Simulation summary

Pt<sub>7</sub>PdGeSi<sub>7</sub> (space group Pm), neutral silicon vacancy (VSi) (site 4 of 5), 32-atom supercell, elemental reference states by SevenNet-l3i5 (machine-learned potential) -> E<sub>f</sub> 1.03 eV
TaSnS<sub>4</sub> (space group P2/m), free-standing 2D crystal, 1-layer by PBE+D3(BJ) -> mean NN distance 2.493 Å, distance between the outermost atomic planes 2.899 Å, a-axis length 3.515 Å, cell length b 6.453 Å
baddeleyite-type TaNO(010) surface, 7.5-Å-thick slab by AM05 (remark: doubtful: it includes the strain energy of another functional's geometry) -> specific surface energy 3.16 J m-2
MoGeSi (space group I4mm) by PBEsol -> density of states N(E) averaged over approximately E<sub>F</sub> ± 0.4 eV 0.194 states/eV per atom
MoCrO<sub>5</sub>S (space group Pm) by PET-OMat-S+D3(BJ) (machine-learned potential) -> mean atomic volume 17.1 Å3/atom
RbLuSe<sub>2</sub>(11-20) surface (space group R-3m), 6.2-Å-thick slab by MACE-MPA-0 (machine-learned potential) -> specific surface energy 0.56 J m-2
TaVC<sub>2</sub>(11-20) surface (space group R-3m), 7.7-Å-thick slab by BLYP -> electron work function 3.52 eV
karrooite (MgTi<sub>2</sub>O<sub>5</sub>) (space group Cmcm), neutral magnesium vacancy (VMg), 48-atom supercell, elemental reference states by SevenNet-0 (machine-learned potential) -> E<sub>f</sub> 7.48 eV
ordered Mg<sub>0.75</sub>Zn<sub>0.25</sub>Se (space group Cm) by PBEsol -> calculated energy gap 2.01 eV
rock-salt ZrC (space group Fm-3m), (001) surface, 14.1 Å film by PBEsol -> density of states N(E) averaged over approximately E<sub>F</sub> ± 0.2 eV 0.135 states/eV per atom
ordered ReSi<sub>0.5</sub>Ge<sub>0.5</sub>(100) surface (space group P2<sub>1</sub>), 14.6-Å-thick slab by PBEsol -> density of states N(E) averaged over approximately E<sub>F</sub> ± 0.2 eV 0.695 states/eV per atom
CdInAlO<sub>4</sub> (space group R3m), germanium dopant on an aluminum site (GeAl), substitution level 1/4 by PBEsol -> substitution energy 3.71 eV
ScSbGa<sub>2</sub>YN<sub>5</sub> (space group Imm2) by PET-OMAD-S (machine-learned potential) -> heat of formation -0.64 eV/atom
ordered Mg<sub>0.5</sub>Zn<sub>0.5</sub>O (space group P-4m2) by rigid-ion Morse (force field) -> bulk modulus K 136 GPa
CaBi<sub>2</sub>(001) surface (space group Cmcm), 9.0-Å-thick slab by LDA (remark: doubtful: it includes the strain energy of another functional's geometry) -> specific surface energy 0.66 J m-2
RuRh (space group C2), (100) surface, 9.1 Å film by PET-OMAD-S (machine-learned potential) -> specific surface energy 3.00 J m-2
C15 TaV<sub>2</sub> (space group Fd-3m), neutral interstitial nitrogen atom (N<sub>i</sub>), supercell size: 24 atoms, chemical potential limit: Ta-rich by r2SCAN -> E<sub>f</sub> -2.16 eV
Zr2NbC2N (space group P-3m1), (10-10) surface, 5.6 Å film by r2SCAN+SOC (remark: doubtful: it includes the strain energy of another functional's geometry) -> specific surface energy 3.47 J m-2
ScCl<sub>3</sub> (space group R-3), free-standing 2D crystal, 1-layer by PET-OMat-S+D3(BJ) (machine-learned potential) -> heat of formation -2.37 eV/atom
Ca<sub>3</sub>PbF<sub>8</sub> (space group Pm-3m), sulfur dopant on a fluorine site (SF), substitution level 1/16 by MS2 -> M<sub>tot</sub> per cell 1 Bohr magnetons, largest local magnetic moment (spin contribution) 0.353 Bohr magnetons
Ga3AsBi2 (space group Cm), neutral Ga-on-As antisite, 30-atom cell, from the pure elements by PBE (remark: doubtful: it includes the strain energy of another functional's geometry) -> E<sub>f</sub> 1.08 eV
HfZrS4 (space group P21/c), (010) surface, 12.5 Å film by HSE06@PBE -> calculated energy gap 1.94 eV
3R-MoS<sub>2</sub>, free-standing 2D crystal, thickness of 4 layers by LDA -> electron effective mass 0.71 m_0
D023-ZrGa3 (space group I4/mmm), (100) surface, 10.0 Å film by PBE -> mean NN distance 2.752 Å, height difference between the highest and lowest nuclei in the film 8.480 Å, minimum interatomic distance 2.609 Å
monoclinic KO<sub>3</sub>Cl(010) surface, 11.2-Å-thick slab by r2SCAN -> IP 7.03 eV
MgHf<sub>2</sub>O<sub>5</sub>(001) surface (space group Cmcm), 15.7-Å-thick slab by PBE -> mean NN distance 1.986 Å, height difference between the highest and lowest nuclei in the film 14.67 Å, minimum interatomic distance 1.843 Å
ordered Ge<sub>0.75</sub>Si<sub>0.25</sub> (space group P3m1), arsenic dopant on a silicon site (AsSi) (site 2 of 2), substitution level 1/8 by GFN1-xTB (tight binding) -> calculated energy gap between occupied and unoccupied states 0.000 eV
kesterite-type Cu<sub>2</sub>ZnSiSe<sub>4</sub> by HSEsol -> calculated energy gap 1.67 eV [measured: Cu2ZnSiSe4 (wurtz-stannite, Pmn21): band gap = 2.2 eV (300 K, indirect)]
ZrSi4GeN8 (space group I-4) by GFN1-xTB (tight binding) (remark: doubtful: the cell is unstable against strain in DFT) -> G<sub>H</sub> 51.55 GPa, aggregate Young's modulus Y (VRH) 141.0 GPa, VRH Poisson's ratio 0.368, v<sub>L</sub> (polycrystal) 7.752 km/s, speed of sound (shear waves, polycrystal) 3.543 km/s, θ<sub>D</sub>^el 531.1 K
HFeSe<sub>2</sub>(010) surface (space group Pnnm), 5.9-Å-thick slab by PBE -> density of states N(E) averaged over approximately E<sub>F</sub> ± 0.2 eV 0.768 states/eV per atom, DOS spin polarization near E<sub>F</sub> -48.57 %
ordered TiSTe<sub>0.25</sub>Se<sub>0.75</sub> (space group P3m1), free-standing 2D crystal, thickness of 2 layers by RPBE -> density of states N(E) averaged over approximately E<sub>F</sub> ± 0.2 eV 0.264 states/eV per atom
TaNbWS6 (space group Cm), sheet, 2 layers by PBE+D3(BJ) -> cleavage energy 0.59 J m-2